According to DFT-PBE, a 2D slab of MoWSe3Te (remark: doubtful: it includes the strain energy of another functional's geometry) has an E_mix (reference: W2Se3Te and Mo2Se3Te sheets of the same type) of 0.400 meV atom⁻¹.